* O vacancy with added NH near the interface of SiO2 on the polar faces of 4H-SiC (model 3), 0.8 Å into the amorphous SiO2 from interface 1, the Si face (0001) of 4H-SiC against SiO2: HISS (remark: one site in one model; the passivant doesn't stay bonded at the defect; its rebonding leaves an atom further out short of a bond; not checked against measurements) binding energy (positive if bound) relative to a free NH radical (charge +1 before and after) 5.78 eV
* vacant O site with NH introduced, near the interface of amorphous SiO2 on amorphous InGaZnO4, distance from interface 1 into the amorphous SiO2: 0.3 Å: r2SCAN meta-GGA (remark: one site in one model; not checked against measurements) binding energy (positive if bound) relative to a free NH radical (charge 0 before and after) 6.03 eV